DFT results

Calculations on the reaction Mo((CH3)3CN)2(N(CH3)2)2(g) → Mo(s) + (CH3)3CNH2(g) + CH3C(CH2)CH3(g) + 2 CH3NCH2(g) + 1/2 H2(g) + 1/2 N2(g) with ωB97M(2) with measured sublimation enthalpies (remark: the same calculation in ωB97M-V missed its lab check) yield a ΔH_rxn(298 K) of 1.43 eV.

With CCSD(T) with measured sublimation enthalpies, we obtain for the reaction 1/2 [RuCl2(CO)3]2(g) + SiH4(g) → Ru(s) + SiCl2(g) + 3 CO(g) + 2 H2(g) a ΔH_rxn(298 K) of 2.07 eV.